Task: estimate the DFT (LDA) result for InGeSb (Cm) (on the lattice of InGeBi).
Answer: electronic density of states near the Fermi level (within about 0.2 eV) 0.541 states/eV per atom and average Fermi velocity 9.340 10⁵ m/s